{"compound": "methylated amorphous SiO2 with 2.8 Si-CH3/nm² and 1.4 OH/nm² (model of SiOCH)", "system": "reaction OH* + benzotriazole → C6H4N3* + H2O, 1.45 nm² supercell, gas pressure 10 Pa", "method": "transition-state theory on ωB97M-V//r2SCAN+rVV10", "remark": "r2SCAN+rVV10 missed its lab check on sticking probabilities; one patch of a glass that a learned potential made; the slab may have a lower form", "activation energy for reaction out of the adsorbed state from the Arrhenius equation at 250 °C [eV]": 1.45, "base-10 logarithm of the unimolecular rate constant from the adsorbed state in s⁻¹ at 250 °C": -2.3, "log10 of the back-reaction rate constant in s⁻¹ at 250 °C": 5.9, "log10 of the reactive sticking probability at 250 °C": -11.9}
{"compound": "amorphous Ga-Zn-O with Ga:Zn = 5:1", "system": "H atom (neighbours Ga at 1.58 Å (which has 3 O), Ga at 1.77 Å (4 O); nearest O at 2.30 and 2.46 Å) at an O vacancy holding two H (charge +1; as unbonded H and H on metal; the missing O was bonded to 3 Ga; nearest metals Ga at 1.7 Å, Ga at 2.1 Å, Ga at 2.5 Å, Ga at 3.0 Å and Ga at 3.4 Å)", "method": "r²SCAN", "remark": "a learned potential made the glass; this form is never the stable one in HSE06", "¹H a_iso [MHz]": 5.8, "principal value of A(¹H) with the smallest magnitude [MHz]": 3.9, "intermediate-magnitude principal value of the ¹H hyperfine tensor [MHz]": 4.1, "strongest principal hyperfine coupling to the hydrogen-1 nucleus [MHz]": 9.5}
{"compound": "isolated neutral H–Cs atom pair", "system": "lowest-energy electronic solution found, head-on encounter, energy as E_CM", "method": "scalar-relativistic LDA", "remark": "not checked against measurements", "minimum interatomic separation R_min in a collision at 1000 eV [Å]": 0.2138, "minimum interatomic separation R_min in a collision at 3000 eV [Å]": 0.1138}
{"compound": "reaction Al(CH3CH(CH2)CH3)3Cl* + Ni(tmeda)Cl* → Ni(CH3CH(CH2)CH3)(tmeda)Cl* + Al(CH3CH(CH2)CH3)2Cl* on Al/Ni-terminated NiAl(110)", "system": "tmeda: tetramethylethylenediamine", "method": "RPBE//rev-vdW-DF2", "remark": "this method puts whole depositions too far uphill", "ΔE of reaction with adsorbates at infinite separation [eV]": -0.07}
{"compound": "aqueous conversion of [Hg(NO3)(H2O)5]⁺ (octahedral, singlet, ligand bound by 1 O) to [Hg(NO3)(H2O)3]⁺ (trigonal bipyramidal, singlet, ligand bound by 2 O)", "system": "balanced by liquid water; ligand, in any protonation state: nitrate", "method": "PBE0-D3(BJ)/SMD//B3LYP-D4 with no outer waters", "remark": "not checked against measurements", "standard Gibbs free energy change at 25 °C [kJ/mol]": -2.1}
{"compound": "La-doped polar orthorhombic Hf0.75Zr0.25O2 (Pca2₁) with La on 12.5% of cation sites and charge-compensating vacancies on 3.12% of O sites", "system": "stress-free, one Hf21Zr7La4O62 SQS, monodomain, 1 = long axis, 3 = polarization direction with fluorite as the nonpolar reference", "method": "HSE", "remark": "not checked against measurements; the polar phase is strongly distorted; functionals disagree widely", "clamped-film piezoelectric coefficient d33,f along c [pm/V]": -1.56}
{"compound": "a-InGaZnO4", "system": "O atom (neighbours In at 2.09 Å (which has 5 O), In at 2.10 Å (5 O), In at 2.14 Å (5 O); 2.63 Å from the defect) at an O vacancy (charge +2; the missing O was bonded to 2 In and 2 Zn; nearest metals Zn at 2.2 Å, In at 2.4 Å, In at 2.4 Å, Ga at 3.0 Å and Zn at 3.5 Å)", "method": "r2SCAN with a full core hole", "remark": "such values missed their lab check; a learned potential made the glass; includes a lasting rearrangement of the glass", "O K-edge NEXAFS onset shift referenced to the same atom without the defect [eV]": -0.21, "O K-edge XANES centroid shift (same atom, with defect minus without) [eV]": 0.24}
{"compound": "amorphous Ga-Zn oxide (Ga:Zn = 1:2)", "system": "O atom (of a hydroxyl; neighbours Ga at 1.86 Å (which has 5 O), Zn at 2.17 Å (4 O), Zn at 2.28 Å (4 O); H at 0.993 Å; 0.99 Å from the defect) at interstitial H (charge -1; as a hydroxyl; nearest metals Ga at 2.4 Å, Zn at 2.5 Å, Zn at 2.5 Å, Zn at 2.6 Å and Zn at 3.0 Å)", "method": "LAK on r2SCAN geometries", "remark": "such values missed their lab check; a learned potential made the glass; it may ionize in a larger cell; metals trap two of the electrons, and in HSE06 such forms are almost never as stable as charge +1", "NQCC C_Q for ¹⁷O [MHz]": 6.09, "electric field gradient asymmetry parameter": 0.76}
{"compound": "beta-N4Si3", "system": "sulfur on the nitrogen site, ground-state configuration in each charge state", "method": "r²SCAN", "remark": "not checked against measurements", "relaxation volume of the defect with charge -3, electron chemical potential at the VBM [Å3]": 2.9, "relaxation volume of the defect with charge -3, electron chemical potential at the CBM [Å3]": -4.0, "sensitivity of the defect formation energy to biaxial tensile strain in the (001) plane, charge state -3, electron chemical potential at the VBM [meV/%]": 175, "dE_f/dε for uniaxial stress ∥ [100] (ε > 0 in tension, q = -3, E_F = E_VBM, min. over orientations) [meV/%]": -8, "maximum strain derivative of the defect formation energy over orientations, uniaxial tension along [100], charge state -3, Fermi level at the VBM [meV/%]": 108}
{"compound": "clean (0001) surface of ruthenium", "system": "C atom (in CH3S; bonded to 3 H and S) of reacted MeSH (split into CH3S (on Ru) and H (on Ru)), θ = 0.99 nm⁻²", "method": "r2SCAN+rVV10", "remark": "other products may be lower", "bond length d(C-H) [Å]": 1.09, "bond length d(C-S) [Å]": 1.82, "height relative to the topmost heavy atom of the surface before adsorption [Å]": 3.5}
{"compound": "α-Al2O3", "space_group": "R-3c", "system": "carbon on the oxygen site next to silicon on the aluminum site, charge -1, C1 symmetry, local vibrational mode: the highest of 2, mainly a stretch of Si-C", "method": "PBEsol at r2SCAN's lattice", "remark": "its lab check passed, but had no case like this", "ω_harm [cm-1]": 1115}
{"compound": "a 4-atom Ag cluster on monolayer WS2", "system": "lowest form found, unreacted with the surface", "method": "rev-vdW-DF2", "remark": "the same calculation in r2SCAN+rVV10 missed its lab check; a cluster changed between flat and heaped in this method", "per-atom dissociation energy of the supported cluster into isolated adatoms [eV]": 0.90, "adatom detachment energy (one atom, final state an isolated adatom) [eV]": 1.38, "energy per atom relative to the bulk metal [eV]": 1.29, "E_bind per atom, free-atom reference (positive = stable) [eV]": 1.48, "energy cost of dividing into two surface-bound clusters with 2 and 2 atoms [eV]": 1.11}
{"compound": "a-In2O3", "system": "O atom (bonded to 4 In; 2.70 Å from the defect) at an O vacancy holding two H (charge +2; as one H on metal and a hydroxyl; the missing O was bonded to 4 In; nearest metals In at 2.1 Å, In at 2.5 Å, In at 2.8 Å, In at 2.9 Å and In at 3.5 Å)", "method": "LAK on r2SCAN geometries", "remark": "such values missed their lab check; a learned potential made the glass", "NQCC C_Q for ¹⁷O [MHz]": -2.25}
{"compound": "the reaction Al(N(CH3)2)Br* → AlBr* + N(CH3)2* on Al-terminated γ-TiAl(110)", "method": "RPBE//rev-vdW-DF2", "remark": "this method puts whole depositions too far uphill", "ΔE of reaction with adsorbates at infinite separation [eV]": 0.41}
{"compound": "Mg-for-W substitution in a freestanding 2H-phase WSe2 monolayer", "method": "HSE", "remark": "a lower bound, as the guest's own compounds aren't counted; not checked against measurements", "E_form (neutral, W-rich, hcp Mg reservoir) [eV]": 2.83, "E_form (neutral, Se-rich, hcp Mg reservoir) [eV]": 0.89}
{"compound": "hexagonal La2O3", "space_group": "P-3m1", "system": "interstitial H, in its lowest form at each charge", "method": "DD-r2SCAN", "remark": "not checked against measurements", "relaxation volume of the defect with charge +1, electron chemical potential at the VBM [Å3]": 5.5, "relaxation volume of the defect with charge +1, electron chemical potential at the CBM [Å3]": 6.0, "sensitivity of the defect formation energy to biaxial tensile strain in the (001) plane, charge state +1, electron chemical potential at the VBM [meV/%]": -71, "dE_f/dε for uniaxial stress ∥ [100] (ε > 0 in tension, q = +1, E_F = E_VBM, min. over orientations) [meV/%]": -48, "maximum strain derivative of the defect formation energy over orientations, uniaxial tension along [100], charge state +1, Fermi level at the VBM [meV/%]": 4}